First-principles data

We ran PBEsol0 on zinc blende GeSi (remark: doubtful: it includes the strain energy of another functional's geometry) and found that its mixing energy relative to Si and Ge in the Fd-3m structure is 19.57 meV per atom.